1. Co8MgY3 in R3m, No. 160, V_Y[0] (next to 12 Co and 4 Y), relative to the pure elements, supercell of 36 atoms: DFT (LDA) (remark: doubtful: it includes the strain energy of another functional's geometry) defect formation energy 2.53 eV
2. Al2As3Ga in P6_3mc, No. 186, (10-10) slab, 6.9 Å thick: hybrid DFT (HSE06) ionization potential 5.69 eV